DFT results

crystal  symmetry  system  functional  formation energy [eV/atom]  lab value
Ca2Mg(BO3)2  C2/m  -  r2SCAN  -3.05  -
K3AsI  P-6m2  no spin  r²SCAN+rVV10  -0.80  -
CaZn2AsP  Pnma  -  r2SCAN  -0.74  -
rhombohedral MgAl4O7  R-3  -  r²SCAN+rVV10  -3.08  -
2H-WSe2  P63/mmc  -  optB86b-vdW  -0.55  formation enthalpy -185.3 kJ/mol, or -0.6402 eV/atom (298 K)
rhombohedral Na3FeF6 (sodium hexafluoroferrate)  R3  -  r²SCAN+U  -2.89  -
wurtzite AlN  P63mc  -  r2SCAN  -1.63  formation enthalpy -318.4 kJ/mol, or -1.65 eV/atom (wurtzite, 300 K)
orthorhombic La3Zn  Cmcm  -  r2SCAN  -0.16  -
Ni3GaAl2  P6/mmm  -  r2SCAN  -0.47  -
Lu4ReTe2  I4/mcm  -  PBEsol  -0.76  -
cubic TlPo  Fm-3m  -  r²SCAN+rVV10  -0.12  -
hexagonal SnTaS2  P6_3/mmc  -  r²SCAN+rVV10  -0.97  -
Hf3IrAu2Al3  P-6  -  r2SCAN  -0.77  -
orthorhombic Rb3NbTe4  Pnma  -  r²SCAN+rVV10  -0.99  -
orthorhombic Sr(OH)F (strontium hydroxyfluoride)  Pmn2_1  -  r2SCAN  -2.78  -
orthorhombic La2CoSn4  Amm2  -  r²SCAN+rVV10  -0.65  -
tetragonal NaZnAs  P4/nmm  -  r2SCAN  -0.54  -
Co2AsS3  P21  -  PBEsol  -0.53  -
tetragonal La2ThIn  P4/mmm  -  r2SCAN  -0.29  -
Cd3SnSe5  P1  -  r²SCAN+rVV10  -0.60  -
tetragonal LiAlOS  P4/nmm  -  r2SCAN  -2.07  -
trigonal Na2ZrI6  P-31m  -  r2SCAN  -1.22  -
Si3H  P-3m1  -  r²SCAN+D3  0.04  -
LaPt5  P6/mmm  -  r2SCAN  -0.83  -
α-sodium antimony disulfide  -  -  HSE06  -0.74  -
orthorhombic ScCoP  Pnma  -  PBEsol  -1.25  -
hexagonal Y2O2S (yttrium oxysulfide)  P6_3/mmc  -  r2SCAN  -3.50  -
tetragonal NHF6  I-42m  -  r²SCAN+rVV10  -0.71  -
KSnSb  R3m  -  r²SCAN+rVV10  -0.42  -
ScMgZr2  Fm-3m  -  r2SCAN  0.17  -
rhombohedral CaHfO3 (calcium hafnate)  R3c  -  HSE06  -3.45  CaHfO3 (Pnma): formation enthalpy -425.1 kcal/mol (298 K)
tetragonal Mg2PdH2  I4/mmm  -  r2SCAN  -0.27  -